Simulation summary

r2SCAN+rVV10 predicts that a sheet of MoSeTe (Pnma) (3 layers) has a work function of 4.7 eV.
GGA-PBEsol predicts that a (11-20) film of TaB2 (about 9 Å thick, with Mo for the outermost Ta) has a work function of 5.3 eV.
r²SCAN gives the (11-20) Mo3CrN4 surface (P-6m2, no. 187) (5.6 Å film) (remark: doubtful) a work function of 4.3 eV.
LDA gives the (11-20) surface of MgNiO2 (R-3m) (9.0 Å film) a work function of 4.3 eV.